DFT results

* MoLiO<sub>2</sub> in P-1, triclinic, temperature: 300, mass of: Li, mass: 23.0: Boltzmann equation in r²SCAN, with Li's mass set to 23 orientation-averaged phonon thermal conductivity at 300 K from the Boltzmann transport equation using r²SCAN and a modified mass for one element 3.45 W/mK, isotopically pure average lattice thermal conductivity at 300 K (r2SCAN, BTE, one element's mass changed) 3.59 W/mK, mean phonon Γ/ω at 300 K (r2SCAN BTE, atomic mass of one species altered) 3.75 %, share of κ<sub>lat</sub> due to interband phonon tunnelling at 300 K (r2SCAN, Boltzmann equation, mass substitution on one element) 14.51 %, four-phonon contribution to the total scattering rate of heat-carrying phonons at 300 K with one element's mass modified (BTE, r2SCAN) 34.7 %, Λ<sub>50</sub> at 300 K (phonon BTE, r2SCAN, mass of one element changed) 7.1 nm
* ZnHf2Zr3Ta2O16 in P1, temperature: 300, mass of: Zn, mass: 200.6: Boltzmann equation in r²SCAN, with Zn's mass set to 200.6 orientation-averaged phonon thermal conductivity at 300 K from the Boltzmann transport equation using r²SCAN and a modified mass for one element 2.83 W/mK, r2SCAN Boltzmann-transport lattice thermal conductivity κ<sub>l</sub> along the best-conducting direction at 300 K after mass substitution on one element 3.30 W/mK, r2SCAN BTE phonon thermal conductivity κ<sub>ph</sub> in the direction of poorest heat conduction at 300 K, with one element assigned a different mass 2.30 W/mK, lattice thermal conductivity anisotropy κ<sub>max</sub>/κ<sub>min</sub> at 300 K with one element's mass changed (BTE, r2SCAN) 1.43, isotopically pure average lattice thermal conductivity at 300 K (r2SCAN, BTE, one element's mass changed) 2.85 W/mK, mean phonon Γ/ω at 300 K (r2SCAN BTE, atomic mass of one species altered) 2.46 %
* Ge6W8Mo3As6Te5Se2S15 in P3, temperature: 300, mass of: Se, mass: 32.1: Boltzmann equation in r²SCAN+rVV10, with Se's mass set to 32.1 orientation-averaged phonon thermal conductivity at 300 K from the Boltzmann transport equation using r²SCAN and a modified mass for one element 31.77 W/mK, isotopically pure average lattice thermal conductivity at 300 K (r2SCAN, BTE, one element's mass changed) 39.11 W/mK, mean phonon Γ/ω at 300 K (r2SCAN BTE, atomic mass of one species altered) 0.31 %, share of κ<sub>lat</sub> due to interband phonon tunnelling at 300 K (r2SCAN, Boltzmann equation, mass substitution on one element) 2.10 %, four-phonon contribution to the total scattering rate of heat-carrying phonons at 300 K with one element's mass modified (BTE, r2SCAN) 7.6 %, Λ<sub>50</sub> at 300 K (phonon BTE, r2SCAN, mass of one element changed) 206.6 nm
* InYCaSrTe<sub>4</sub> in P2/m, monoclinic, temperature: 300, mass of: Sr, mass: 137.3: Boltzmann equation in r²SCAN, with Sr's mass set to 137.3 orientation-averaged phonon thermal conductivity at 300 K from the Boltzmann transport equation using r²SCAN and a modified mass for one element 1.74 W/mK, r2SCAN Boltzmann-transport lattice thermal conductivity κ<sub>l</sub> along the best-conducting direction at 300 K after mass substitution on one element 1.95 W/mK, r2SCAN BTE phonon thermal conductivity κ<sub>ph</sub> in the direction of poorest heat conduction at 300 K, with one element assigned a different mass 1.54 W/mK, lattice thermal conductivity anisotropy κ<sub>max</sub>/κ<sub>min</sub> at 300 K with one element's mass changed (BTE, r2SCAN) 1.27, isotopically pure average lattice thermal conductivity at 300 K (r2SCAN, BTE, one element's mass changed) 1.75 W/mK, mean phonon Γ/ω at 300 K (r2SCAN BTE, atomic mass of one species altered) 2.30 %
* WSn<sub>4</sub>O<sub>11</sub> in P-1, triclinic, temperature: 300, mass of: Sn, mass: 72.6: Boltzmann equation in r²SCAN, with Sn's mass set to 72.6 orientation-averaged phonon thermal conductivity at 300 K from the Boltzmann transport equation using r²SCAN and a modified mass for one element 13.66 W/mK, r2SCAN Boltzmann-transport lattice thermal conductivity κ<sub>l</sub> along the best-conducting direction at 300 K after mass substitution on one element 17.20 W/mK, r2SCAN BTE phonon thermal conductivity κ<sub>ph</sub> in the direction of poorest heat conduction at 300 K, with one element assigned a different mass 9.04 W/mK, lattice thermal conductivity anisotropy κ<sub>max</sub>/κ<sub>min</sub> at 300 K with one element's mass changed (BTE, r2SCAN) 1.90, isotopically pure average lattice thermal conductivity at 300 K (r2SCAN, BTE, one element's mass changed) 13.81 W/mK, mean phonon Γ/ω at 300 K (r2SCAN BTE, atomic mass of one species altered) 0.89 %
* BiMnCs in P4/nmm, tetragonal, temperature: 300, mass of: Mn, mass: 130.0: Boltzmann equation in r²SCAN+rVV10, with Mn's mass set to 130 (remark: without scattering by spins) orientation-averaged phonon thermal conductivity at 300 K from the Boltzmann transport equation using r²SCAN and a modified mass for one element 1.90 W/mK, r2SCAN Boltzmann-transport lattice thermal conductivity κ<sub>l</sub> along the best-conducting direction at 300 K after mass substitution on one element 2.50 W/mK, r2SCAN BTE phonon thermal conductivity κ<sub>ph</sub> in the direction of poorest heat conduction at 300 K, with one element assigned a different mass 0.71 W/mK, lattice thermal conductivity anisotropy κ<sub>max</sub>/κ<sub>min</sub> at 300 K with one element's mass changed (BTE, r2SCAN) 3.53, isotopically pure average lattice thermal conductivity at 300 K (r2SCAN, BTE, one element's mass changed) 1.90 W/mK, lattice thermal conductivity along the a axis at 300 K from the Boltzmann transport equation in r2SCAN with the atomic mass of one element changed 2.50 W/mK
* molybdenum(IV) oxide in P6<sub>3</sub>/mmc, hexagonal, temperature: 300, mass of: Mo, mass: 183.8: Boltzmann equation in r²SCAN+D4, with Mo's mass set to 183.8 orientation-averaged phonon thermal conductivity at 300 K from the Boltzmann transport equation using r²SCAN and a modified mass for one element 118.09 W/mK, r2SCAN Boltzmann-transport lattice thermal conductivity κ<sub>l</sub> along the best-conducting direction at 300 K after mass substitution on one element 175.95 W/mK, r2SCAN BTE phonon thermal conductivity κ<sub>ph</sub> in the direction of poorest heat conduction at 300 K, with one element assigned a different mass 2.37 W/mK, lattice thermal conductivity anisotropy κ<sub>max</sub>/κ<sub>min</sub> at 300 K with one element's mass changed (BTE, r2SCAN) 74.29, isotopically pure average lattice thermal conductivity at 300 K (r2SCAN, BTE, one element's mass changed) 161.56 W/mK, mean phonon Γ/ω at 300 K (r2SCAN BTE, atomic mass of one species altered) 0.29 %
* MgSi<sub>2</sub>P<sub>2</sub>Cl<sub>2</sub> in R-3m, rhombohedral, temperature: 300, mass of: Cl, mass: 79.9: Boltzmann equation in r²SCAN+rVV10, with Cl's mass set to 79.9 orientation-averaged phonon thermal conductivity at 300 K from the Boltzmann transport equation using r²SCAN and a modified mass for one element 22.36 W/mK, r2SCAN Boltzmann-transport lattice thermal conductivity κ<sub>l</sub> along the best-conducting direction at 300 K after mass substitution on one element 33.14 W/mK, r2SCAN BTE phonon thermal conductivity κ<sub>ph</sub> in the direction of poorest heat conduction at 300 K, with one element assigned a different mass 0.79 W/mK, lattice thermal conductivity anisotropy κ<sub>max</sub>/κ<sub>min</sub> at 300 K with one element's mass changed (BTE, r2SCAN) 42.12, isotopically pure average lattice thermal conductivity at 300 K (r2SCAN, BTE, one element's mass changed) 23.26 W/mK, mean phonon Γ/ω at 300 K (r2SCAN BTE, atomic mass of one species altered) 1.50 %